First-principles data

Sc2PdCu in Fm-3m
functional: DFT (r2SCAN)
electronic density of states near the Fermi level (within about 0.2 eV): 0.673 states/eV per atom
mean Fermi speed: 5.423 10⁵ m/s
VRH shear modulus G: 39.28 GPa
Hill-averaged Young's modulus: 105.1 GPa
C11: 152.4 GPa
C12: 85.83 GPa

intermetallic MoCr$_4$Al in F-43m
functional: hybrid DFT (HSE06)
electronic density of states near the Fermi level (within about 0.2 eV): 0.394 states/eV per atom
VRH shear modulus G: 109.3 GPa
Hill-averaged Young's modulus: 287.1 GPa
C11: 369.6 GPa
C12: 199.4 GPa
C44: 129.3 GPa

strontium zirconium antimonide SrZrSb$_2$ in R-3m, on the lattice of SrTiSb2
functional: MS2
electronic density of states near the Fermi level (within about 0.2 eV): 0.227 states/eV per atom
mean Fermi speed: 6.396 10⁵ m/s

intermetallic Mn$_2$Pt$_3$Ni$_5$ in P4/mmm
functional: DFT (PBEsol)
electronic density of states near the Fermi level (within about 0.2 eV): 1.340 states/eV per atom
spin polarisation near the Fermi level: -8.51 %
max. atomic spin moment m$_s$: 3.274 μB

scandium indium sulfide ScIn$_2$S$_4$ in R-3m, on the lattice of ScIn2Se4
functional: optB88-vdW
electronic density of states near the Fermi level (within about 0.2 eV): 0.510 states/eV per atom

nickel zinc gallium nitride Ni$_4$ZnGaN$_2$ in P-6m2
functional: DFT (LDA)
electronic density of states near the Fermi level (within about 0.2 eV): 0.769 states/eV per atom

iridium boride Ir$_3$B$_2$ in Imma
functional: vdW-DF3-opt1
electronic density of states near the Fermi level (within about 0.2 eV): 0.356 states/eV per atom

intermetallic RuCuAl$_3$ in I4mm
functional: v2-sregTM
electronic density of states near the Fermi level (within about 0.2 eV): 0.237 states/eV per atom

Ni3CuSn3 in Cm
functional: hybrid DFT (HSE06)
electronic density of states near the Fermi level (within about 0.2 eV): 0.341 states/eV per atom

Mo$_2$WNi$_3$AlGe$_2$ in Pm
functional: hybrid DFT (HSE06)
electronic density of states near the Fermi level (within about 0.2 eV): 0.468 states/eV per atom

intermetallic Nb$_2$V$_3$Mo in R-3m, -3% biaxial strain in the (0001) plane
functional: r²SCAN+SOC
remark: doubtful: the average over energy may be far from the value at the Fermi level itself, and can even change the other way
electronic density of states near the Fermi level (within about 0.2 eV): 0.639 states/eV per atom

Ta2PdSi2 in P4/mbm
functional: BEEF-vdW
electronic density of states near the Fermi level (within about 0.2 eV): 0.527 states/eV per atom

platinum titanium silicide Pt$_2$Ti$_3$Si$_4$ in P3m1
functional: DFT (r2SCAN)
electronic density of states near the Fermi level (within about 0.2 eV): 0.819 states/eV per atom

ScZrBi in I4/mmm, -4.5% biaxial strain in the (110) plane, other dimensions held
functional: revTPSS
electronic density of states near the Fermi level (within about 0.2 eV): 0.950 states/eV per atom

B20 CrGe in P213
functional: DFT (PBEsol)
electronic density of states near the Fermi level (within about 0.2 eV): 0.977 states/eV per atom
spin polarisation near the Fermi level: 28.12 %
max. atomic spin moment m$_s$: 0.741 μB

Co2PtNi in Amm2, -1.5% biaxial strain in the (100) plane
functional: SOGGA
remark: doubtful: the average over energy may be far from the value at the Fermi level itself, and can even change the other way
electronic density of states near the Fermi level (within about 0.2 eV): 1.000 states/eV per atom
spin polarisation near the Fermi level: -66.71 %

intermetallic Ni$_5$Al$_3$ in Cmmm
functional: DFT (r2SCAN)
electronic density of states near the Fermi level (within about 0.2 eV): 0.459 states/eV per atom

intermetallic Ta$_9$Cu in Cmmm, at 3 GPa
functional: DFT (PBEsol)
electronic density of states near the Fermi level (within about 0.2 eV): 1.170 states/eV per atom

potassium mercury bromide KHgBr$_3$ in Pm-3m
functional: DFT (r2SCAN)
electronic density of states near the Fermi level (within about 0.2 eV): 0.148 states/eV per atom

silver tin indium telluride AgSn$_2$InTe$_4$ in P2/m, +3% biaxial strain in the (100) plane, other dimensions held
functional: DFT (r2SCAN)
electronic density of states near the Fermi level (within about 0.2 eV): 0.401 states/eV per atom
strain energy: 16.60 meV atom⁻¹
average in-plane stress (tensile positive): 2.847 GPa

Sc2Cr2CSi2 in C2/m, +3% uniaxial strain along [001], other dimensions held
functional: DFT (PBEsol)
electronic density of states near the Fermi level (within about 0.2 eV): 0.403 states/eV per atom
strain energy: 8.794 meV atom⁻¹
tension-positive uniaxial stress: 6.647 GPa

vanadium manganese germanide VMn$_2$Ge in P4/mmm, +2.4% biaxial strain in the (100) plane, other dimensions held
functional: DFT (LDA)
electronic density of states near the Fermi level (within about 0.2 eV): 0.850 states/eV per atom
mean Fermi speed: 2.175 10⁵ m/s
spin polarisation near the Fermi level: -63.89 %
max. atomic spin moment m$_s$: 0.637 μB

FeZnPb2O6 in R3
functional: DFT (PBEsol)
electronic density of states near the Fermi level (within about 0.2 eV): 0.234 states/eV per atom
spin polarisation near the Fermi level: -52.23 %
max. atomic spin moment m$_s$: 3.650 μB

intermetallic AgCu$_3$In$_3$ in I4mm
functional: DFT (r2SCAN)
electronic density of states near the Fermi level (within about 0.2 eV): 0.324 states/eV per atom

hafnium palladium silicide Hf$_2$PdSi$_2$ in C2/m, on the lattice of Hf2CoSi2
functional: vdW-DF-cx
electronic density of states near the Fermi level (within about 0.2 eV): 0.396 states/eV per atom

Mo$_2$WIr$_3$AlGe$_2$ in Pm
functional: hybrid DFT (HSE06)
electronic density of states near the Fermi level (within about 0.2 eV): 0.584 states/eV per atom

MnPd in P4/mmm, at 6 GPa
functional: rVV10
remark: not the ground state; doubtful: the average over energy may be far from the value at the Fermi level itself, and can even change the other way
electronic density of states near the Fermi level (within about 0.2 eV): 0.542 states/eV per atom

Ge$_2$Zn$_2$STe$_3$ in P4/mmm
functional: SCAN
electronic density of states near the Fermi level (within about 0.2 eV): 0.214 states/eV per atom

intermetallic CdSnBi$_2$ in P4/mmm
functional: DFT (r2SCAN)
electronic density of states near the Fermi level (within about 0.2 eV): 0.506 states/eV per atom
mean Fermi speed: 8.398 10⁵ m/s

elemental tantalum in Pm-3n
functional: HSEsol
electronic density of states near the Fermi level (within about 0.2 eV): 0.352 states/eV per atom

TaSbRh$_6$ in P4/mmm, -3.6% uniaxial strain along [110]
functional: rMS-RPBEl
electronic density of states near the Fermi level (within about 0.2 eV): 0.556 states/eV per atom

VRh in P4/mmm
functional: WC
electronic density of states near the Fermi level (within about 0.2 eV): 1.084 states/eV per atom
mean Fermi speed: 4.414 10⁵ m/s